Relaxed structures from a DFT study of CoAl (Pm-3m); in shear on (001) along [100]

They can include metastable forms, forms that only their symmetry keeps from distorting, and reference structures, such as a clean host or a free molecule. Many lattices were held, and may come from another functional.

The crystal (CoAl), relaxed in r2SCAN with its shear strain held at 1.4% and its other strains free:
{"group": "Cmmm", "cell": {"a": 3.96, "b": 4.016, "c": 2.82}, "sites": [["Al", "2c", 0, 0.5, 0.5], ["Co", "2a", 0, 0, 0]]}

The crystal (CoAl), relaxed in r2SCAN with its shear strain held at 3.5% and its other strains free:
{"group": "P2/m", "cell": {"a": 2.819, "b": 2.822, "c": 2.824, "beta": 92.0}, "sites": [["Al", "1h", 0.5, 0.5, 0.5], ["Co", "1a", 0, 0, 0]]}

The crystal (CoAl), relaxed in r2SCAN with its shear strain held at 7% and its other strains free:
{"group": "P2/m", "cell": {"a": 2.815, "b": 2.826, "c": 2.835, "beta": 93.99}, "sites": [["Al", "1h", 0.5, 0.5, 0.5], ["Co", "1a", 0, 0, 0]]}

The crystal (CoAl), relaxed in r2SCAN with its shear strain held at 10.5% and its other strains free:
{"group": "P2/m", "cell": {"a": 2.81, "b": 2.834, "c": 2.855, "beta": 95.95}, "sites": [["Al", "1h", 0.5, 0.5, 0.5], ["Co", "1a", 0, 0, 0]]}

The crystal (CoAl), relaxed in r2SCAN with its shear strain held at 14% and its other strains free:
{"group": "P2/m", "cell": {"a": 2.803, "b": 2.845, "c": 2.884, "beta": 97.87}, "sites": [["Al", "1h", 0.5, 0.5, 0.5], ["Co", "1a", 0, 0, 0]]}

The crystal (CoAl), relaxed in r2SCAN with its shear strain held at 17.5% and its other strains free:
{"group": "P2/m", "cell": {"a": 2.793, "b": 2.853, "c": 2.924, "beta": 99.72}, "sites": [["Al", "1h", 0.5, 0.5, 0.5], ["Co", "1a", 0, 0, 0]]}

The crystal (CoAl), relaxed in r2SCAN with its shear strain held at 21% and its other strains free:
{"group": "P2/m", "cell": {"a": 2.78, "b": 2.858, "c": 2.98, "beta": 101.46}, "sites": [["Al", "1h", 0.5, 0.5, 0.5], ["Co", "1a", 0, 0, 0]]}

The crystal (CoAl), relaxed in r2SCAN with its shear strain held at 24.5% and its other strains free:
{"group": "P2/m", "cell": {"a": 2.764, "b": 2.855, "c": 3.057, "beta": 103.06}, "sites": [["Al", "1h", 0.5, 0.5, 0.5], ["Co", "1a", 0, 0, 0]]}

The crystal (CoAl), relaxed in r2SCAN with its shear strain held at 31.5% and its other strains free:
{"group": "P2/m", "cell": {"a": 2.721, "b": 2.835, "c": 3.254, "beta": 105.84}, "sites": [["Al", "1h", 0.5, 0.5, 0.5], ["Co", "1a", 0, 0, 0]]}

The crystal (CoAl), relaxed in r2SCAN with its shear strain held at 35% and its other strains free:
{"group": "P2/m", "cell": {"a": 2.696, "b": 2.804, "c": 3.388, "beta": 106.94}, "sites": [["Al", "1h", 0.5, 0.5, 0.5], ["Co", "1a", 0, 0, 0]]}

The crystal (CoAl), relaxed in r2SCAN with its shear strain held at 28% and its other strains free:
{"group": "P2/m", "cell": {"a": 2.744, "b": 2.849, "c": 3.147, "beta": 104.53}, "sites": [["Al", "1h", 0.5, 0.5, 0.5], ["Co", "1a", 0, 0, 0]]}

The crystal (CoAl), relaxed in PBEsol with its shear strain held at 1.4% and its other strains free:
{"group": "Cmmm", "cell": {"a": 3.966, "b": 4.022, "c": 2.824}, "sites": [["Al", "2c", 0, 0.5, 0.5], ["Co", "2a", 0, 0, 0]]}

The crystal (CoAl), relaxed in PBEsol with its shear strain held at 3.5% and its other strains free:
{"group": "P2/m", "cell": {"a": 2.822, "b": 2.826, "c": 2.828, "beta": 92.0}, "sites": [["Al", "1h", 0.5, 0.5, 0.5], ["Co", "1a", 0, 0, 0]]}

The crystal (CoAl), relaxed in PBEsol with its shear strain held at 7% and its other strains free:
{"group": "P2/m", "cell": {"a": 2.817, "b": 2.832, "c": 2.841, "beta": 93.99}, "sites": [["Al", "1h", 0.5, 0.5, 0.5], ["Co", "1a", 0, 0, 0]]}

The crystal (CoAl), relaxed in PBEsol with its shear strain held at 10.5% and its other strains free:
{"group": "P2/m", "cell": {"a": 2.81, "b": 2.841, "c": 2.862, "beta": 95.95}, "sites": [["Al", "1h", 0.5, 0.5, 0.5], ["Co", "1a", 0, 0, 0]]}

The crystal (CoAl), relaxed in PBEsol with its shear strain held at 14% and its other strains free:
{"group": "P2/m", "cell": {"a": 2.801, "b": 2.852, "c": 2.892, "beta": 97.86}, "sites": [["Al", "1h", 0.5, 0.5, 0.5], ["Co", "1a", 0, 0, 0]]}

The crystal (CoAl), relaxed in PBEsol with its shear strain held at 17.5% and its other strains free:
{"group": "P2/m", "cell": {"a": 2.789, "b": 2.853, "c": 2.945, "beta": 99.66}, "sites": [["Al", "1h", 0.5, 0.5, 0.5], ["Co", "1a", 0, 0, 0]]}

The crystal (CoAl), relaxed in PBEsol with its shear strain held at 21% and its other strains free:
{"group": "P2/m", "cell": {"a": 2.772, "b": 2.848, "c": 3.016, "beta": 101.34}, "sites": [["Al", "1h", 0.5, 0.5, 0.5], ["Co", "1a", 0, 0, 0]]}

The crystal (CoAl), relaxed in PBEsol with its shear strain held at 24.5% and its other strains free:
{"group": "P2/m", "cell": {"a": 2.749, "b": 2.841, "c": 3.105, "beta": 102.88}, "sites": [["Al", "1h", 0.5, 0.5, 0.5], ["Co", "1a", 0, 0, 0]]}

The crystal (CoAl), relaxed in PBEsol with its shear strain held at 31.5% and its other strains free:
{"group": "P2/m", "cell": {"a": 2.682, "b": 2.767, "c": 3.392, "beta": 105.2}, "sites": [["Al", "1h", 0.5, 0.5, 0.5], ["Co", "1a", 0, 0, 0]]}

The crystal (CoAl), relaxed in PBEsol with its shear strain held at 28% and its other strains free:
{"group": "P2/m", "cell": {"a": 2.726, "b": 2.828, "c": 3.206, "beta": 104.28}, "sites": [["Al", "1h", 0.5, 0.5, 0.5], ["Co", "1a", 0, 0, 0]]}

The crystal (CoAl), relaxed in RPBE with its shear strain held at 1.4% and its other strains free:
{"group": "Cmmm", "cell": {"a": 4.035, "b": 4.092, "c": 2.873}, "sites": [["Al", "2c", 0, 0.5, 0.5], ["Co", "2a", 0, 0, 0]]}

The crystal (CoAl), relaxed in RPBE with its shear strain held at 3.5% and its other strains free:
{"group": "P2/m", "cell": {"a": 2.871, "b": 2.875, "c": 2.878, "beta": 92.0}, "sites": [["Al", "1h", 0.5, 0.5, 0.5], ["Co", "1a", 0, 0, 0]]}

The crystal (CoAl), relaxed in RPBE with its shear strain held at 7% and its other strains free:
{"group": "P2/m", "cell": {"a": 2.866, "b": 2.881, "c": 2.891, "beta": 93.99}, "sites": [["Al", "1h", 0.5, 0.5, 0.5], ["Co", "1a", 0, 0, 0]]}

The crystal (CoAl), relaxed in RPBE with its shear strain held at 10.5% and its other strains free:
{"group": "P2/m", "cell": {"a": 2.859, "b": 2.889, "c": 2.914, "beta": 95.94}, "sites": [["Al", "1h", 0.5, 0.5, 0.5], ["Co", "1a", 0, 0, 0]]}

The crystal (CoAl), relaxed in RPBE with its shear strain held at 14% and its other strains free:
{"group": "P2/m", "cell": {"a": 2.85, "b": 2.899, "c": 2.947, "beta": 97.85}, "sites": [["Al", "1h", 0.5, 0.5, 0.5], ["Co", "1a", 0, 0, 0]]}

The crystal (CoAl), relaxed in RPBE with its shear strain held at 17.5% and its other strains free:
{"group": "P2/m", "cell": {"a": 2.838, "b": 2.895, "c": 3.006, "beta": 99.63}, "sites": [["Al", "1h", 0.5, 0.5, 0.5], ["Co", "1a", 0, 0, 0]]}

The crystal (CoAl), relaxed in RPBE with its shear strain held at 21% and its other strains free:
{"group": "P2/m", "cell": {"a": 2.821, "b": 2.891, "c": 3.078, "beta": 101.3}, "sites": [["Al", "1h", 0.5, 0.5, 0.5], ["Co", "1a", 0, 0, 0]]}

The crystal (CoAl), relaxed in RPBE with its shear strain held at 24.5% and its other strains free:
{"group": "P2/m", "cell": {"a": 2.799, "b": 2.885, "c": 3.168, "beta": 102.84}, "sites": [["Al", "1h", 0.5, 0.5, 0.5], ["Co", "1a", 0, 0, 0]]}

The crystal (CoAl), relaxed in RPBE with its shear strain held at 31.5% and its other strains free:
{"group": "P2/m", "cell": {"a": 2.737, "b": 2.816, "c": 3.45, "beta": 105.21}, "sites": [["Al", "1h", 0.5, 0.5, 0.5], ["Co", "1a", 0, 0, 0]]}

The crystal (CoAl), relaxed in RPBE with its shear strain held at 28% and its other strains free:
{"group": "P2/m", "cell": {"a": 2.778, "b": 2.87, "c": 3.273, "beta": 104.23}, "sites": [["Al", "1h", 0.5, 0.5, 0.5], ["Co", "1a", 0, 0, 0]]}
